Simulation summary

- Cs2UI2Br4 (I4/mmm): r2SCAN+U effective DOS Nv (T = 300 K) 6.4e+20 cm⁻³, ΔE to next VB (same spin) 0.00 eV, E_VBM − E_VBM(opposite spin) 0.31 eV
- Pt4NbCa2Ge3 (P-4m2): r²SCAN shortest Pt–Ge bond length 2.44 angstrom, shortest Nb–Pt bond length 2.59 angstrom, shortest Ca–Ge bond length 3.12 angstrom
- Ir3NpK2O12 (R-3m): r²SCAN heat of formation -1.50 eV atom⁻¹
- GaFe5Hf6 (Immm): r²SCAN average Bader volume per Hf atom 14.4 Å³, average Bader volume per Fe atom 17.5 Å³, average Bader volume per Ga atom 18.9 Å³
- CuIrY2 (P2_1/m): r²SCAN mean Bader charge on yttrium atoms 1.62 e, mean Bader charge on iridium atoms -2.24 e, mean Bader charge on copper atoms -0.99 e
- Ti16CuS32 (R3m): r²SCAN density of states at the Fermi level 0.14 per eV per atom
- VMnP (P-62m): r²SCAN net magnetization 0.24 μB per atom
- AlZn2Au4Cu (R-3m): r²SCAN shear modulus 23.9 GPa, Young's modulus of elasticity 67.9 GPa, Poisson's ratio 0.42, D_calc 13.6 g/cc, bulk modulus of elasticity 141 GPa, A^U 12